Calculated properties

When TiW₂O₇ (Pnna, No. 52) is calculated with r²SCAN+U+rVV10, the formation energy per atom is -2.43 eV per atom. When Y₂Zn₂TaN₅ (C2/m, No. 12) is calculated with r²SCAN, the formation energy per atom is -1.08 eV per atom. When Co₂Te₃ (C2/m, No. 12) is calculated with r²SCAN+rVV10, the formation energy per atom is -0.13 eV per atom. When MnSb2Se5 (P21/c) is calculated with r²SCAN+rVV10, the formation energy per atom is -0.41 eV per atom.